Calculated properties

formula  case  method  remark  result
a-SiO2 with a surface OH coverage of 4.1 per nm²  reaction O-H* + Ru(EtCp)2 → O-Ru(EtCp)* + EtCpH (Ru(EtCp)2 = bis(ethylcyclopentadienyl)ruthenium) at a full inhibitor layer of (dimethylamino)dimethyl(3,3,3-trifluoropropyl)silane (bound by SiMe2(C2H4CF3)(NMe2) + H* → SiC5H10F3* + C2H7N; 2.1 per nm²), simulation cell cross-section 1.45 nm²  r2SCAN+rVV10  an unconfirmed saddle; one patch of a glass that a learned potential made; the slab has a lower form  Bader charge of the reacting O atom at the transition state -1.43 e; Bader charge of the reacting H atom at the transition state 0.45 e; Bader charge of the reacting Ru atom at the transition state 0.79 e; Bader charge of the reacting C atom at the transition state -0.19 e
non-crystalline Al2O3 with an areal fluorine density of 7.2 atoms nm⁻²  reaction Ru(PhEt)(Et-chd) → Ru(PhEt)* + Et-chd (Ru(PhEt)(Et-chd) = (1-ethyl-1,4-cyclohexadiene)(ethylbenzene)ruthenium), simulation cell cross-section 1.11 nm²  r2SCAN+rVV10  crowded by its periodic images; one patch of a glass that a learned potential made; the saddle may be that of another motion; the slab has a lower form  Bader charge of the reacting O atom at the transition state -1.72 e; Bader charge of the reacting Ru atom at the transition state 0.19 e
amorphous HfO2 with no terminating surface groups  reaction Ru(EtCp)2 → Ru(EtCp)* + EtCp* (Ru(EtCp)2 = bis(ethylcyclopentadienyl)ruthenium), simulation cell cross-section 1.19 nm²  r2SCAN+rVV10  one patch of a glass that a learned potential made  Bader charge of the reacting O atom at the transition state -1.30 e; Bader charge of the reacting Hf atom at the transition state 2.66 e; Bader charge of the reacting Ru atom at the transition state 0.72 e